Computed values

Crystal & Space group & Case & Theory & Remark & Result & measured \\
\hline
orthorhombic PbAl$_{2}$ZrO$_{6}$ & Imm2 & - & LDA & doubtful: it includes the strain energy of another functional's geometry & formation energy from the elements -3.1 eV per atom & - \\
rhombohedral Mg$_{2}$HgZn$_{2}$O$_{5}$ & R3m & - & MACE-MPA-0 (machine-learned potential) & - & Hill shear modulus 33.17 GPa; isotropic Young's modulus in the Voigt–Reuss–Hill (VRH) scheme 90.12 GPa; C$_{11}$ 161.4 GPa; C$_{12}$ 77.56 GPa; C$_{13}$ 70.01 GPa; C$_{33}$ 199.6 GPa & - \\
CoAl2Cu & P-6m2 & - & PBEsol & - & magnetic moment 0.0 μB per atom & - \\
monoclinic IrNi$_{3}$GeSi$_{3}$ & Pm & - & SCAN & - & density of states N(E) averaged over approximately E$_{F}$ ± 0.2 eV 0.255 states/eV per atom & - \\
monoclinic Cu$_{6}$SeS$_{5}$ & Cm & - & PET-OMat-S (machine-learned potential) & - & wavenumber of the lowest-lying optical phonon at the Brillouin zone centre (negative if imaginary) 17.98 cm-1 & - \\
rhombohedral graphite (C) & R-3m & started as C2/m & GFN1-xTB (tight binding) & - & Hill shear modulus 110.5 GPa; isotropic Young's modulus in the Voigt–Reuss–Hill (VRH) scheme 275.5 GPa; C$_{11}$ 1169 GPa; C$_{12}$ 336.9 GPa; C$_{13}$ 2.07 GPa; C$_{33}$ 24.41 GPa & C (diamond, Fd-3m): shear modulus = 536 GPa (Voigt average of single-crystal constants), Young's modulus = 1200 GPa (natural diamond) \\
monoclinic ordered NbAs$_{0.125}$P$_{0.875}$ & C2 & - & PBE & - & cell length a 4.758 Å; cell parameter along the b axis 11.46 Å; unit cell dimension c 9.508 Å; theoretical density 6.631 g cm⁻³; mean nearest-neighbor separation 2.538 Å; lattice angle β of the conventional cell 90.19 ° & - \\
orthorhombic Ga$_{3}$Al$_{3}$NAs$_{5}$ & Pmm2 & - & GFN1-xTB (tight binding) & - & wavenumber of the lowest-lying optical phonon at the Brillouin zone centre (negative if imaginary) 39.14 cm-1 & - \\
FeNi2 & I4/mmm & +2.4% biaxial strain in the (001) plane & EAM (force field) & - & total energy per atom referenced to zero strain 7.312 meV per atom; direction-averaged in-plane stress σ$_{ip}$ (positive for tension) 4.288 GPa & - \\
ordered Mo$_{0.5}$W$_{0.5}$Se$_{2}$ & - & free-standing 2D crystal & PBE & - & CBM depth below vacuum 3.8 eV & - \\
trigonal TiMoN$_{2}$ & P3m1 & +2.4% biaxial strain in the (0001) plane & PBE & - & lattice strain Δd/d$_{0}$ of the (0001) planes -1.433 % & - \\
tetragonal WCoNiSi$_{6}$ & I4mm & at 6 GPa & revTPSS & - & density of states N(E) averaged over approximately E$_{F}$ ± 0.2 eV 0.264 states/eV per atom & - \\
monoclinic ordered SnS$_{1.5}$Se$_{0.5}$ & Pm & +2% biaxial strain in the (100) plane & PBE+D3(BJ) & doubtful & electron effective mass m* 0.35 m0 & - \\
rock-salt ScN & Fm-3m & - & PBE & - & density of states N(E) averaged over approximately E$_{F}$ ± 0.2 eV 0.021 states/eV per atom; Hill shear modulus 154.9 GPa; isotropic Young's modulus in the Voigt–Reuss–Hill (VRH) scheme 369.1 GPa; C$_{11}$ 383.2 GPa; C$_{12}$ 107.3 GPa; C$_{44}$ 167.4 GPa & - \\
orthorhombic RbBF$_{4}$ & Cmcm & - & PBE & - & calculated E$_{g}$ (direct) 7.650 eV & - \\
trigonal Cd$_{3}$Zn$_{3}$Se$_{2}$Te$_{4}$ & P3m1 & +1% uniaxial strain along [1-100] & PBE+D3(BJ) & - & calculated E$_{g}$ (direct) 0.184 eV & - \\